At the GGA-PBEsol level, Nb₃VO₈ (No. 12) shows a volume of 12.9 Å³ per atom.

At the r²SCAN level, BaAl₂S₂Se₂ (No. 66) shows a volume of 27.6 Å³ per atom.

At the LDA level, BaBiS₂F (No. 129) shows a volume of 23.7 Å³ per atom.

According to HISS, Rb₃K₂CuAs₂ (No. 166) has a volume of 33.1 Å³ per atom.

At the HSE06 level, Sc₂Ag₂Cr₃WO₁₆ (No. 115) shows a volume of 12.9 Å³ per atom.

According to revTPSS, Mg₄SiGe (No. 123) has a volume of 21.4 Å³ per atom.

According to r²SCAN, Ir2Co3NiAl2 (Pmmm) (remark: doubtful) has a volume of 12.5 Å³ per atom.

At the GGA-PBEsol level, YAgSSe (No. 4) shows a volume of 22.2 Å³ per atom.